{"formula": "IrAlF6", "sg": "R-3", "case": "(10-10) surface, 4.3 Å film", "xc": "vdW-DF2", "ionization potential [eV]": 7.5}
{"formula": "LiAl5O8", "sg": "P4332", "case": "neutral Al-on-Li antisite, 56-atom cell", "xc": "PBEsol", "calculated maximum bandgap in the neighbourhood of the Fermi energy [eV]": 5.021, "calculated energy gap between occupied and unoccupied states [eV]": 0.000}
{"formula": "WCr₃ intermetallic", "sg": "Fm3̄m", "xc": "PBEsol", "remark": "doubtful", "⟨vF⟩ [10⁵ m/s]": 3.111}
{"formula": "Fe₄Co₄PtNi intermetallic", "sg": "P4mm", "case": "Cr replacing Fe (Cr_Fe) (site 1 of 4), substituted fraction x = 1/16", "xc": "PBEsol", "remark": "doubtful", "total spin moment ms of the cell [Bohr magnetons]": 74.03}
{"formula": "(112̄0) ilmenite NiTiO₃ surface", "sg": "R3̄", "case": "thickness t = 10.0 Å", "xc": "HISS", "remark": "not the ground state", "largest atomic spin magnetic moment [Bohr magnetons]": 1.773}
{"formula": "(100) K₅H₄F surface", "sg": "Immm", "case": "thickness t = 5.9 Å", "xc": "HISS", "calculated minimum vertical band gap [eV]": 3.911}
{"formula": "zirconium tantalum aluminum carbide (ZrTaAlC)", "sg": "Imm2", "xc": "PBEsol", "density of states within about 0.4 eV of the Fermi energy [states/eV per atom]": 0.326, "mixing enthalpy with respect to P63/mmc Ta₂AlC and P63/mmc Zr₂AlC [meV per atom]": -14.09}
{"formula": "Sr2Cu4GaSn3", "sg": "P-4m2", "case": "neutral Sn vacancy (4-fold site), 30-atom cell", "xc": "r2SCAN", "density of states within about 0.4 eV of the Fermi energy [states/eV per atom]": 0.430}
{"formula": "lithium barium arsenide (LiBaAs)", "sg": "P6̄m2", "case": "Rb replacing Ba (Rb_Ba), substituted fraction x = 1/8", "xc": "HSE06", "calculated maximum bandgap in the neighbourhood of the Fermi energy [eV]": 1.296, "calculated energy gap between occupied and unoccupied states [eV]": 0.000}
{"formula": "rubidium tungsten chloride (RbWCl₆)", "sg": "R3̄m", "case": "Mn replacing W (Mn_W), substituted fraction x = 1/4", "xc": "r2SCAN", "electron spin polarization in an energy window around EF [%]": 83.84, "total spin moment ms of the cell [Bohr magnetons]": 5, "largest atomic spin magnetic moment [Bohr magnetons]": 3.009}
{"formula": "RuIr₃ intermetallic", "sg": "Pm3̄m", "case": "Fe replacing Ir (Fe_Ir), substituted fraction x = 1/24", "xc": "HSE06", "density of states within about 0.4 eV of the Fermi energy [states/eV per atom]": 0.629, "electron spin polarization in an energy window around EF [%]": -1.87, "largest atomic spin magnetic moment [Bohr magnetons]": 3.612}
{"formula": "Ga₅Al₇ intermetallic", "sg": "C2/m", "case": "(100) surface, thickness t = 6.6 Å", "xc": "HSE06", "vacuum work function [eV]": 4.3}